{"formula": "V2O5", "sg": "Pnma", "case": "neutral V vacancy (5-fold site), 28-atom cell", "xc": "DFT (PBE)", "net spin magnetization integrated over the cell [Bohr magnetons]": 0.999}
{"formula": "GeSiO₄(110)", "sg": "C222₁, #20", "case": "d_slab = 5.0 Å", "xc": "revTPSS", "electron affinity (EA) [eV]": 3.94}
{"formula": "AuIn₄(110)", "sg": "Ccce, #68", "case": "d_slab = 8.5 Å", "xc": "DFT (PBEsol)", "remark": "doubtful", "density of states within about 0.2 eV of the Fermi energy [states/eV per atom]": 0.385}
{"formula": "Ni₆GaSi", "sg": "P4/mmm, #123", "case": "Co atom occupying a Ni lattice site (next to 4 Ga and 8 Ni), 1 in every 24 substituted", "xc": "DFT (PBEsol)", "net spin magnetization integrated over the cell [Bohr magnetons]": 4.761, "maximum spin magnetic moment on a single atom [Bohr magnetons]": 1.164}
{"formula": "BaSn(001)", "sg": "Cmcm, #63", "case": "d_slab = 9.4 Å", "xc": "DFT (PBE)", "surface energy [J/m²]": 0.51}
{"formula": "WSeS (tungsten sulfoselenide)", "sg": "P1̄, #2", "case": "P atom occupying a Se lattice site (site 1 of 2), 1 in every 8 substituted", "xc": "PBE+D3(BJ)", "substitution energy [eV]": 1.16}
{"formula": "ScAlCl₆", "sg": "R3̄, #148", "case": "Ti atom occupying an Al lattice site, 1 in every 4 substituted", "xc": "PW91", "net spin magnetization integrated over the cell [Bohr magnetons]": 1, "maximum spin magnetic moment on a single atom [Bohr magnetons]": 0.913}
{"formula": "Sb₄S₃Te₃", "sg": "Cm, #8", "case": "ultrathin sheet, 2 layers thick", "xc": "HSE06@PBE", "calculated smallest direct gap [eV]": 0.605}
{"formula": "HfTa2Ge2Si4", "case": "(001) film, about 13 Å thick (on the ordered crystal's own axes), with Ga for the outermost Si", "xc": "DFT (LDA)", "E_vac − EF [eV]": 4.35}
{"formula": "Pt₄Te₃SSe₄", "case": "ultrathin sheet", "xc": "DFT (PBEsol)", "remark": "doubtful", "ionisation energy [eV]": 5.07}
{"formula": "MgZnF₄(100)", "sg": "P4̄2₁m, #113", "case": "d_slab = 9.5 Å", "xc": "PBEsol+D3(BJ)", "remark": "doubtful: it includes the strain energy of another functional's geometry", "surface energy [J/m²]": 0.80}
{"formula": "KCl (potassium chloride)", "case": "thin film exposing the (110) face, thickness ~11 Å, Rb replacing the outermost K atoms", "xc": "DFT (r2SCAN)", "ionisation energy [eV]": 5.80}